Simulation summary

[RPBE ΔSCF on r²SCAN+rVV10 geometries] clean Mo(110), C atom (bonded to H and 2 C, and to 3 Mo of the surface; one of 2 alike) of intact adsorbed RuCp2, areal coverage of 0.89 per square nanometer (remark: not checked against measurements; partly dissociated, with a bond stretched by over 18%): binding-energy shift ΔEB of the C 1s level from that of C bound to H, 2 C and Ru in gaseous Cp2Ru after addition of the adsorbate-free surface's work function φ = -0.94 eV
[HSE06-D3(BJ)//r²SCAN+rVV10] a-Al2O3 with an areal fluorine density of 7.2×10¹⁴ cm⁻², reaction Al(C2H5)2* + F* + Zn(C2H5)2(g) → Al(C2H5)3* + ZnF(C2H5)(g) at a top Al atom (originally bonded to 2 O and 2 F), simulation cell with a 1.11 nm² cross-section parallel to the surface (remark: not checked against measurements; a state may be metastable; one patch of a glass that a learned potential made; the surface is metastable, as it has a lower form): reaction energy for uptake of the ligand = 2.17 eV
[transition-state theory on r²SCAN+rVV10] bare Ru(0001), (cyclopentadienyl)tris(dimethylamido)hafnium adsorbed on a full inhibitor layer of benzaldehyde (bound by benzaldehyde → C7H5O* + ½ H2; 2.5 per nm²), 1.57 nm² cell (remark: not checked against measurements; with estimated vibrations): Arrhenius activation energy of molecular desorption at 250 °C = 0.90 eV, log10(A_des / s⁻¹) for molecular desorption at 250 °C = 19.1, log10 of the first-order rate constant for molecular desorption in s⁻¹ at 150 °C = 8.3, log10 of the first-order rate constant for molecular desorption in s⁻¹ at 250 °C = 10.4, log10 of the first-order rate constant for molecular desorption in s⁻¹ at 350 °C = 11.8
[optB88-vdW//rev-vdW-DF2] SiClF3 adsorbed on Si-terminated hexagonal MoSi2(10-11) (remark: the same calculation in rev-vdW-DF2 missed its lab check): adsorption energy E_ads (negative = bound) = -0.37 eV, reaction energy of formation from gaseous HF, SiH4, HCl and H2 = -5.19 eV
[r²SCAN+rVV10] methylated amorphous SiO2 (a model of SiOCH), with 2.8 Si-CH3 and 1.4 OH per nm², carrying the product of O-H* + Ru(cymene)(chd) → O-Ru(cymene)(chd·H)*, reaction Ru(cymene)(chd·H)* + H2 → RuH(cymene)* + chd·H2, cell footprint 1.45 nm² (remark: one patch of a glass that a learned potential made; the slab may have a lower form): Bader partial charge on the reacting Ru atom in the transition-state structure = 0.91 e, Bader partial charge on the reacting C atom in the transition-state structure = -0.14 e
[PBE0-D3(BJ)/SMD//B3LYP-D4] the aqueous cleavage of the Ge-H bond of Ge(GeH3)2(OH)-H (a cluster model of germanium) by HF2⁻, 3 further explicit waters, etchant at 1 mol/L, associative path (remark: this method missed its lab check; ωB97M-V's barriers for Ge and SiGe are far above those from measured etch rates): free energy of activation ΔG_act (25 °C, max. rise from reactants or any prior minimum) = 115.3 kJ mol⁻¹, log10 of the pseudo-first-order Eyring rate constant per bond in s⁻¹ at 25 °C and 1 mol/L etchant = -7.4
[DFT-PBEsol] the Σ17 (223)[1-10] symmetric tilt grain boundary in CsCl-type NiAl (remark: not checked against measurements; the cut leaves faces that lie above the crystal's plain ones; may depend on the cell's size): work of separation of the interface = 3.79 J m-2
[DFT-PBEsol] Si(111) with 100% of its topmost atoms present as Si–H (one H each), band of the umbrella of CH3 bonded to C (3 modes per cell) at the reacting site after the step Si-H* + Hf(NEtMe)4 → Si-Hf(NEtMe)3* + HNEtMe, cell covering 1.2 square nanometres (remark: not checked against measurements; the product may have lower forms; rough, from few k-points): absolute IR intensity A per cell (E ∥ surface, both directions summed) = 91 km/mol
[rev-vdW-DF2] CH3O adsorbed on Si-terminated ZrSi2(021) (axes c < a < b): Bader charge on the adsorbate (net) = -0.81 e, work function change upon adsorption at one adsorbate per 0.92 nm² = -0.62 eV, highest adsorbate normal-mode frequency (harmonic approximation) = 3033 cm⁻¹
[PBEsol ΔSCF on r²SCAN+rVV10 geometries] hydroxylated (-111) surface of monoclinic HfO2 with 2.3 terminal and 2.3 bridging OH groups per nm², surface Hf atom (bonded to 7 O, and to Cl of the adsorbate; 2.0 Å below the adsorbate-free surface's top heavy atom) beside intact adsorbed Si2Cl6, areal coverage of 0.76 per square nanometer (remark: its lab check passed, but had no case like this; partly dissociated, with a bond stretched by over 18%; its calibration, in a metal, may not carry over; at best metastable, as a reacted form is lower; less sure for a transition metal in a compound): Hf 4f7/2 binding energy (referenced to the vacuum level of the adsorbate-free surface, calibrated to one measured line) = 21.17 eV
[HSE06 (partly with r²SCAN force constants) + T-matrix and Boltzmann transport] monoclinic gallium oxide, V_O, 3-fold O site (2 tetrahedral Ga neighbors), q = +2, without phonon–carrier scattering, isotropic average (remark: the same calculation in r2SCAN missed its lab check on dopants that give free carriers; the defect's scattering is probably a little low; a lower structure may have been missed; this charge state may not be the stable one): lattice thermal conductivity at room temperature for a defect concentration of 1 × 10¹⁷ cm⁻³ = 16.2 W m-1 K-1, lattice thermal conductivity κL (300 K, 1e18 defects/cm³) = 16.2 W m-1 K-1, lattice thermal conductivity κl (300 K, 1e19 defects/cm³) = 15.6 W m-1 K-1, lattice thermal conductivity κL (300 K, 1e20 defects/cm³) = 12.2 W m-1 K-1, lattice part of the thermal conductivity at room temperature with 1 × 10²¹ defects per cm³ = 6.49 W m-1 K-1
[DFT-r2SCAN] amorphous In-Zn oxide (In:Zn = 2:1), O atom (bonded to 2 In and 2 Zn; to 3 In and 2 Zn without the defect; 3.36 Å from the defect) at an O vacancy (charge +2; the missing O was bonded to 3 In; nearest metals In at 2.1 Å, In at 2.6 Å, In at 3.4 Å, In at 3.5 Å and In at 3.5 Å) (remark: such values missed their lab check; a learned potential made the glass): C_Q (e²qQ/h) of ¹⁷O = -2.54 MHz, asymmetry parameter of the nuclear quadrupole interaction = 0.32